Calculated properties

When W diffusion along the Σ3 (110) twist grain boundary in bcc Mo is calculated with RPBE (remark: the same calculation in r2SCAN missed its lab check), the relative stability of substitutional W (energy above the lowest-energy W state there) is 0.00 eV and the E(W_Mo + V_Mo pair) − E(most stable W state there) is 2.47 eV.